DFT results

TaI5 on Al-terminated Al3Ta(110) with 3.6 preadsorbed CH3CH(CH2)CH3 per nm², slab cell with a surface area of 1.4 nm² by rev-vdW-DF2 (remark: this method missed its lab check on clean surfaces; the layer rearranges into a higher form than its reference, and a lower one may exist) → adsorption energy, with more negative values meaning stronger binding -0.57 eV
the gas-phase ligand exchange Pt(CH2CHCH2)2 + Ga(CH3)3 → Pt(CH2CHCH2)(CH3) + Ga(CH2CHCH2)(CH3)2 by transition-state theory with Eckart tunneling on r2SCAN-D4//ωB97X-D3(BJ) (remark: not checked against measurements; a lower saddle may exist) → log10 of the high-pressure-limit rate constant (cm³ molecule⁻¹ s⁻¹) at 100 °C -24.1, log10 of the high-pressure-limit rate constant (cm³ molecule⁻¹ s⁻¹) at 200 °C -20.6, log10 of the high-pressure-limit rate constant (cm³ molecule⁻¹ s⁻¹) at 300 °C -19.1, log10 of the high-pressure-limit rate constant (cm³ molecule⁻¹ s⁻¹) at 400 °C -18.5
an O vacancy in amorphous Ga-Zn oxide (Ga:Zn = 2:1), mean over 8 sites with 3 Ga around the O site by HSE06 hybrid DFT (remark: a learned potential made the glass; not checked against measurements) → minimum one-hop energy barrier for vacancy migration, charge +2 0.66 eV
TaC [Fm-3m], In migration by the interstitial mechanism by r2SCAN meta-GGA → Q_B(In, TS) from Bader charge analysis 0.79 e, In magnetic moment at the saddle point 0 μ_B, relaxation volume at the saddle point 30.6 Å3, d_min(In-C) at the TS 1.97 Å, d_min(In-Ta) at the TS 2.35 Å
reaction cyclo[C(CC)CHCHCHCH]* → CHCHCHCHCCC* on Mo(110) precovered with 10.7 O per nm², slab cell with a surface area of 1.12 nm² by optB88-vdW//rev-vdW-DF2 (remark: not checked against measurements; the layer rearranges into a higher form than its reference, and a lower one may exist; the layer has a lower arrangement that the search missed) → ΔE of reaction with adsorbates at infinite separation 0.55 eV
orthorhombic Co2 Si1 [Pnma, no. 62], O atoms randomly occupying interstitial sites, 12.0 for every 100 sites of the host lattice, starting from ferromagnetic order, stationary atoms, mean over transport directions by PBEsol + Kubo-Greenwood (remark: not checked against measurements; may be somewhat high, as the method gives the perfect crystal a resistivity too; the host has few or slow carriers, so it may be off severalfold; any ferromagnetism of this host is weak, and may not be real) → spin-resolved residual resistivity for spin aligned with the starting magnetization 350 micro-ohm cm, single-spin-channel residual resistivity ρ_0 (spin antiparallel to the initial magnetisation) 460 micro-ohm cm
A-La2O3, defect pair of a native O interstitial and Al incorporated on the La sublattice, charge +1, spin 1/2, about C1 symmetry, nucleus: O with 1 O at 1.34 Å and 5 La at 2.69 to 3.00 Å, 1.34 Å from the atom with the most spin by DD-PBE0 on HSE06 geometries → ¹⁷O isotropic hyperfine coupling constant -26.0 MHz, A_dip(¹⁷O) (A∥ = A_iso + 2A_dip) -53.3 MHz, C_Q(¹⁷O) -15.2 MHz, atomic spin population (Voronoi partitioning) 0.294 electrons
glassy InGaZnO4, Ga atom (neighbours O at 1.90, 1.90, 1.94 and 2.03 Å; H at 1.66 Å; nearest metal Ga at 2.82 Å; 1.66 Å from the defect) at an O vacancy holding one H (charge -1; as H on metal; the missing O was bonded to 2 Ga and 1 Zn; nearest metals Ga at 1.4 Å, Zn at 1.9 Å, Ga at 2.3 Å, Ga at 3.0 Å and Zn at 3.4 Å) by r2SCAN meta-GGA (remark: not checked against measurements; a learned potential made the glass; it may ionize in a larger cell; metals trap two of the electrons, and in HSE06 such forms are almost never as stable as charge +1; without the cell's charged background, about 0.2 eV higher per unit of positive charge; with the core hole its sign may differ) → initial-state Ga 1s core-level binding energy shift relative to the Ga average in the defect-free film -0.01 eV, initial-state Ga 1s core-level binding energy shift relative to the same atom in the defect-free structure -0.16 eV
bilayer of MoSiGeN4 (N-Ge-N-Mo-N-Si-N from the bottom) on WSi2N4 in AbBcBbA CaAbAaC stacking, stacking order: bottom → top, anions: uppercase, in-plane lattices: strained to match by optB86b-vdW (remark: not checked against measurements) → VB edge position relative to E_vac on the upper side -4.764 eV, conduction band edge with respect to the vacuum level above the slab -3.910 eV
pristine Cu(111), surface Cu atom (bonded to H and 9 Cu; level with the adsorbate-free surface's top heavy atom; one of 6 alike) beside reacted SnH4 (split into H2Sn (on Cu) and 2 × H (on Cu)), surface coverage 1.14 nm⁻² by r2SCAN on r2SCAN+rVV10 geometries (remark: other products may be lower) → Cu Bader charge (ground state) 0.08 e, final-state Bader charge of Cu, including the core-hole charge 0.57 e, range (max − min) of Cu 2p3/2 shifts over like atoms in the initial-state approximation 0.08 eV
4H-SiC, defect pair of Sc incorporated on the Si sublattice and Al incorporated on the Si sublattice, lowest formation energy configuration for each q by DD-r2SCAN (remark: the spin is unsure; not checked against measurements) → charge-state transition level (−1/0) referenced to the VBM 0.51 eV, pressure dependence of the (0/-1) level above E_V, d(E_T − E_V)/dP 3 meV/GPa, d[E_C − ε(0/-1)]/dP 0 meV/GPa
interstitial H near the interface of amorphous SiO2 on β-Ga2O3(-201), 5.9 Å into the amorphous SiO2 from interface 2, bonded to 1 O at charge +1, bonded to 1 Si at charge -1 by HSE06 hybrid DFT (remark: one site in one model; this method missed its lab check) → isotropic 1H hyperfine parameter at the most spin-polarized atom in charge state 0 1457.8 MHz
amorphous In-Ga-O with In:Ga = 1:1, O atom (neighbours Ga at 1.88 Å (which has 4 O), In at 2.08 Å (5 O), In at 2.18 Å (5 O)), pristine, quenched model 6, 1 eV broadening, energies calibrated against the measured ZnO peak by r2SCAN with half a core hole (remark: not checked against measurements; a learned potential made the glass) → O K-edge absorption cross section at the 1st of 3 peaks 1.37 Mb, O K-edge XAS peak cross-section (peak 2 of 3) 0.75 Mb, O K-edge absorption cross section at the 3rd of 3 peaks 0.96 Mb
near-interfacial H_i defect in a heterostructure of HfO2/SiO2 on Si0.75Ge0.25(001) epitaxially strained to Si, 1.4 Å deep in a-SiO2 from interface 1 (top (001) surface of Si0.75Ge0.25), bonded to 2 Si at q = +1, to 1 Si at q = -1 by HSE06 hybrid DFT (remark: one site in one model; its rebonding leaves an atom further out short of a bond; its depth differs with its charge; this method missed its lab check) → effective correlation energy U for defect charge q = 0 0.33 eV
wurtzite AlN co-doped with B (12.5% of cation sites) and Gd (12.5% of cation sites), σ = 0, Al36B6Gd6N48 SQS (one configuration), homogeneous P reversal, wurtzite → h-BN-like → inverted wurtzite by r2SCAN meta-GGA → spontaneous polarization P_s (half the switched charge along c) 130.5 μC/cm²
O_i near the interfaces of HfO2 with a SiO2 interlayer on Si(001), 0.9 Å into the amorphous HfO2 from interface 2, the first interface of SiO2 with HfO2, bonded to 1 Hf + 1 O + 1 Si at charge 0, bonded to 1 Hf + 2 Si at charge -2, Fermi level at the VBM of Si, against O2 molecules by HISS (remark: one site in one model; the defect moves or rebonds away from this site; its depth differs with its charge; not checked against measurements) → ΔH_f (q = -1) 0.69 eV